First-principles data

| compound | symmetry | system | theory | ionization energy [eV] |
|---|---|---|---|---|
| CrGeSbO6 | P4_2nm | (110) surface | r2SCAN+U | 6.80 |
| CuTaO3 | C2/m | (110) surface | DFT-r2SCAN | 5.03 |